Simulation summary

triclinic Br1 Cl2 Hf1 I3 Zr1 in P1, no. 1 by LDA (remark: doubtful: it includes the strain energy of another functional's geometry) → E_mix (ref. HfZrI4Cl2 and HfZrBr4Cl2, both C2) 4.959 meV per atom